DFT results

Formula & Symmetry & System & Method & Result \\
\hline
intermetallic SrY2Ag2Al7 & #12 & neutral vacant Ag site, 36-atom cell, chemical potentials of the pure elements & r²SCAN & ΔEf 0.99 eV \\
Al5P3As2 & #5 & (100) face, film 13.2 angstroms in thickness & HISS & conduction band minimum below the vacuum level 4.60 eV \\